Q: What does r2SCAN+rVV10 give for Ta3CrSe8 [P-6m2] (remark: not the ground state)?
A: The mean density of states in a window of roughly ±0.4 eV centred on EF is 0.422 states/eV per atom, the spin polarization P close to the Fermi level is 16.45 % and the maximum spin magnetic moment on a single atom is 2.831 μ_B.

Task: estimate the PBEsol result for a neutral O vacancy in SrW4O12 [Im-3m] (34-atom cell, from the pure elements).
Answer: formation enthalpy 5.53 eV

Task: estimate the r2SCAN+D3(BJ) result for a two-dimensional crystal of aluminum oxychloride (AlOCl) [Pca21, orthorhombic] (1 layer thick).
Answer: calculated band gap 5.09 eV

Q: What does WC give for a neutral germanium vacancy defect (Vac_Ge) in TiGeO4 [I41md, tetragonal] (48-atom supercell, referenced to the pure elements) (remark: doubtful: it includes the strain energy of another functional's geometry)?
A: The formation enthalpy is 9.93 eV.

Q: What does MACE-MPA-0 (machine-learned potential) give for a neutral zinc vacancy defect (Vac_Zn) (next to 1 Se and 3 Te) in Cd5Zn2Se3Te4 [R3m, rhombohedral] (42-atom supercell, referenced to the pure elements)?
A: The formation enthalpy is 1.86 eV.

Task: estimate the PBEsol result for YCuSe2 [P2/m].
Answer: mean atomic volume 22.2 Å3/atom

Task: estimate the PBEsol result for the (110) TiFeIrGa surface [F-43m, cubic] (10.5 Å thick).
Answer: net magnetization 0.15 Bohr magnetons per atom

Task: estimate the rev-vdW-DF2 result for a neutral sulfur-on-selenium antisite (S_Se) (site 2 of 3) in TaW3S2Se6 [P-6m2, hexagonal] (48-atom host supercell).
Answer: mean density of states in a window of roughly ±0.4 eV centred on EF 0.182 states/eV per atom

Task: estimate the PBEsol result for MoAl5 [R-3c, rhombohedral].
Answer: mean density of states in a window of roughly ±0.4 eV centred on EF 0.275 states/eV per atom

Task: estimate the LDA result for the (010) surface of RbKS [Pnma] (9.9 Å film).
Answer: electron affinity χ 1.10 eV

Task: estimate the HSE06 result for the (110) surface of RhCu [I41/amd] (11.7 Å film).
Answer: mean density of states in a window of roughly ±0.2 eV centred on EF 0.569 states/eV per atom

Task: estimate the r2SCAN result for a mercury-on-indium substitution (Hg_In) in La2InGe2 [P4/mbm, tetragonal] (sublattice concentration 1/6).
Answer: substitutional energy 0.23 eV

Q: What does PBEsol+DMFT give for MnRhPtAl [F-43m]?
A: The highest long-lived on-site d-electron moment in the paramagnetic (PM) phase is 3.878 μ_B and the max. d-shell μ_inst is 3.986 μ_B.

Q: What does r2SCAN give for the (110) V3Rh7 surface [C2/m, monoclinic] (14.5 Å thick)?
A: The mean nearest-neighbor separation is 2.500 angstrom, the slab thickness d between the centres of the outermost atoms is 13.62 angstrom and the closest atom–atom distance is 2.345 angstrom.

Q: What does r2SCAN+SOC give for the (101) Zr4AuAs surface [P4/mcc, tetragonal] (4.2 Å thick) (remark: doubtful: it includes the strain energy of another functional's geometry)?
A: The surface energy γ is 1.58 J m⁻².

Q: What does LDA give for the (0001) In2Te surface [P-3m1, trigonal] (5.5 Å thick)?
A: The electron affinity χ is 4.11 eV.

Q: What does PET-MAD-S 1.6 (machine-learned potential) give for CaIn2Zn4 [I4/mmm, tetragonal]?
A: The mean atomic volume is 20.2 Å3/atom.

Task: estimate the r2SCAN result for La3IrSn3Ge2 [P-62m, hexagonal].
Answer: mean density of states in a window of roughly ±0.2 eV centred on EF 0.554 states/eV per atom

Q: What does r2SCAN give for a neutral chromium vacancy defect (Vac_Cr) in HfCrAl6 [P4/mmm, tetragonal] (32-atom host supercell)?
A: The mean outward displacement of first-shell atoms from the defect site is 0.033 angstrom and the largest host-atom relaxation distance is 0.084 angstrom.

Task: estimate the r2SCAN result for the (10-10) Sr2Zn6Ga3 surface [P-62m, hexagonal] (13.3 Å thick).
Answer: surface energy γ 0.76 J m⁻²

Task: estimate the r2SCAN result for the (110) AgCu5Zn4 surface [P4/mmm, tetragonal] (4.2 Å thick) (remark: doubtful: the cells may differ in a second way, such as a distortion that only some of them made, so their differences needn't come from the stated change).
Answer: surface energy γ 1.20 J m⁻²

Q: What does r2SCAN+D3(BJ) give for an antimony-on-zirconium substitution (Sb_Zr) in Hf2ZrS2Se4 [P-3m1, trigonal] (sublattice concentration 1/4)?
A: The lattice parameter a is 3.739 angstrom, the c-axis length is 18.29 angstrom, the doped-site bond distance d_avg, averaged over the 6 nearest neighbours is 2.717 angstrom and the per-atom volume change ΔV/V0 is 0.838 %.

Task: estimate the LDA result for ZnSnSCl2 [Cmcm] (remark: doubtful: it includes the strain energy of another functional's geometry).
Answer: enthalpy of formation -0.99 eV atom⁻¹

Q: What does HSEsol give for a sheet of C3N2H4I [C2/m] (1 layer)?
A: The calculated minimum direct band gap is 3.740 eV.

Q: What does r2SCAN give for an indium-on-molybdenum substitution (In_Mo) (site 2 of 2) in TaMo3Se6Te2 [P-6m2, hexagonal] (dopant: In, 16.7%)?
A: The mean density of states in a window of roughly ±0.4 eV centred on EF is 0.335 states/eV per atom.

Task: estimate the HISS result for a neutral platinum vacancy defect (Vac_Pt) (site 1 of 3) in Pt5AgZn6 [Cmmm, orthorhombic] (36-atom host supercell).
Answer: mean density of states in a window of roughly ±0.4 eV centred on EF 0.188 states/eV per atom

Q: What does PBEsol give for As substituting for Co in fluorite-type CoSi2 [Fm-3m] (1 in 8)?
A: The substitutional energy is 2.81 eV.

Q: What does MS0 give for Li3IrO4 [P-1, triclinic]?
A: The maximum spin magnetic moment on a single atom is 1.095 μ_B.

Q: What does PBEsol give for a neutral manganese vacancy defect (Vac_Mn) in CsCl-type MnRh (32-atom host supercell)?
A: The mean outward displacement of first-shell atoms from the defect site is -0.011 angstrom and the largest host-atom relaxation distance is 0.036 angstrom.

Q: What does HISS give for the (10-10) Ti3Rh4Au surface [R-3m, rhombohedral] (5.0 Å thick)?
A: The work function Φ is 4.14 eV.

Task: estimate the PBEsol result for Li4ZrTiO6 [C2, monoclinic] (remark: doubtful).
Answer: hole effective mass (harmonic mean over directions) 1.236 m0

Task: estimate the LDA result for a neutral Ru vacancy (next to 8 Al) in RuCoAl2 [Pmm2] (24-atom cell, from the pure elements) (remark: doubtful: it includes the strain energy of another functional's geometry).
Answer: formation enthalpy 1.50 eV